First-principles data

Crystal; Symmetry; System; Functional; Remark; Isotropic ²⁹Si hyperfine coupling a [MHz]; Axial ²⁹Si hyperfine coupling b (A∥ = a + 2b) [MHz]
diamond cubic Si; Fd-3m; Au on Si's site, charge 0, spin 1/2, about C1 symmetry, nucleus: Si with 4 Si at 2.35 to 2.36 Å, 5.96 Å from the atom with the most spin; HSE06 hybrid DFT; "not the lowest state that a search found; the ground state is unsure; the isotropic part lacks core polarization"; -16.4; -3.56